First-principles data

r²SCAN+rVV10 gives defect chalcopyrite ZnGa2Te4 in I-4 a V_zz(Zn) of 0.104 ×10²¹ V/m², an EFG asymmetry parameter η at the Zn site of 0.00, a magnitude of the Zn quadrupole coupling constant of 0.308 MHz, a position of the highest-frequency peak in the zinc NQR spectrum of 0.092 MHz, a V_zz(Te) of -29.8 ×10²¹ V/m² and an EFG asymmetry parameter η at the Te site of 0.55. r2SCAN predicts that hexagonal GeNi2Sr in P6_3/mmc, no. 194 has a 400–700 nm absorption cross section per volume of a sphere in water in the small-particle limit of 28 μm²/μm³ and a 700–1350 nm absorption cross section per volume of a sphere in water in the small-particle limit of 6.8 μm²/μm³. r²SCAN+rVV10 gives trigonal CaCl6InTl in P-31c, no. 163 a V_zz(Tl) of -1.23 ×10²¹ V/m², an EFG asymmetry parameter η at the Tl site of 0.00, a V_zz(Ca) of 0.76 ×10²¹ V/m², an EFG asymmetry parameter η at the Ca site of 0.00, a magnitude of the Ca quadrupole coupling constant of 0.752 MHz and a position of the highest-frequency peak in the calcium NQR spectrum of 0.161 MHz. r2SCAN gives the 119Sn Mössbauer parameters of orthorhombic AlP14Sn in Pnma, no. 62 a δ(Sn) relative to CaSnO3 or SnO2 of 3.38 mm/s, a ΔE_Q(Sn) of 1.46 mm/s, a V_zz(Sn) of -17.4 ×10²¹ V/m² and an EFG asymmetry parameter η at the Sn site of 0.25. r2SCAN predicts that orthorhombic In5MgSn2 in Pbam, no. 55 has a V_zz(Mg) of 0.40 ×10²¹ V/m², an EFG asymmetry parameter η at the Mg site of 0.07, a magnitude of the Mg quadrupole coupling constant of 1.93 MHz, a position of the highest-frequency peak in the magnesium NQR spectrum of 0.578 MHz, a V_zz(Sn) of 5.42 ×10²¹ V/m² and an EFG asymmetry parameter η at the Sn site of 0.74. r²SCAN+rVV10 shifted to the HSE06 gap predicts that C11H15NO4 in P21 has a photon energy at which the direct absorption coefficient reaches 1 μm⁻¹ of 4.49 eV, a theoretical E_onset − E_g of 0.01 eV, a photon energy at which the direct absorption coefficient reaches 10 μm⁻¹ of 4.59 eV, a direct absorption coefficient at 589 nm of 0.00 per μm and a maximum theoretical PV efficiency for a 0.5-micrometer-thick absorber (direct absorption only) of 0.0 %. r2SCAN gives monoclinic HfNb4Ta in C2/m, no. 12 an average volume per atom of 19 Å3/atom. r²SCAN+U+rVV10 predicts that triclinic ordered VI0.5Br2.5 in P1, no. 1 has a n(V 3d) per atom summed over filled states of 3.5, a centroid of the occupied V 3d PDOS (E_VBM = 0) of -1.79 eV, a n(I 5p) per atom summed over filled states of 5.2, a centroid of the occupied I 5p PDOS (E_VBM = 0) of -1.40 eV, a n(Br 4p) per atom summed over filled states of 5.4 and a centroid of the occupied Br 4p PDOS (E_VBM = 0) of -2.27 eV.